Simulation summary

| compound | symmetry | system | theory | result |
|---|---|---|---|---|
| Fe2CoAu(110) surface | No. 47 | film thickness 6.5 Å | DFT (LDA) | total magnetic moment per atom 1.9 Bohr magnetons per atom |
| Mo2AsP(010) surface | No. 26 | film thickness 12.8 Å | DFT (LDA) | DOS near EF (about ±0.2 eV) 0.607 states/eV per atom |
| Zn2SeTe(11-20) surface | No. 160 | film thickness 6.3 Å | PW91 | VBM depth below vacuum 5.5 eV |
| GeSi4C5 | No. 160 | - | DFT (LDA) | calculated bandgap 1.8 eV |